Ga$_2$AlAs$_3$ (116) (space group I$\bar{4}$m2) / r²SCAN / surface formation energy 0.76 J m-2
Ta$_7$(P$_2$O$_7$)$_8$ (010) (space group P$\bar{1}$) / r²SCAN / surface formation energy 0.72 J m-2
ThAgSn$_2$ (001) (space group I4/mmm) / r²SCAN / surface formation energy 1.04 J m-2
BiMg$_2$O$_2$(AsO$_4$) (space group Cmcm), (201) slab / r²SCAN / surface formation energy 0.90 J m-2
LaHS (10$\bar{1}$2) (space group P6$_3$/mmc) / r²SCAN / surface formation energy 0.99 J m-2
Sn$_6$Te$_5$ (33$\bar{1}$) (space group C2/m) / r2SCAN+rVV10 (remark: perhaps lowered by a distortion) / surface formation energy 0.23 J m-2
Mg$_2$CdZnS$_4$ (120) (space group Pmn2$_1$) / r2SCAN+rVV10 / surface formation energy 0.65 J m-2
Sr5Ti5O13 (space group P-1), (011) surface / r²SCAN / surface formation energy 1.13 J m-2
LiGd2RuO6 (space group P21/c), (11-3) surface / r²SCAN / surface formation energy 1.22 J m-2
Rh$_3$Te$_2$ (021) (space group Cmcm) / r2SCAN+rVV10 / surface formation energy 1.19 J m-2
Sc$_2$Ti$_3$Si$_4$ (001) (space group P2$_1$/c) / r²SCAN / surface formation energy 2.02 J m-2
Zr6N (space group P-31m), (11-21) surface / r²SCAN / surface formation energy 1.82 J m-2
Sr$_4$Zn (001) (space group I4/mmm) / r²SCAN / surface formation energy 0.38 J m-2
LuYO$_2$(O$_2$) (space group Cm), (201) slab / r²SCAN / surface formation energy 1.13 J m-2
Ca$_2$Pd$_2$Ge (101) (space group Fdd2) / r²SCAN / surface formation energy 1.01 J m-2
In$_3$AsSe$_3$ (001) (space group Cm) / r2SCAN+rVV10 (remark: may be polar) / surface formation energy 0.62 J m-2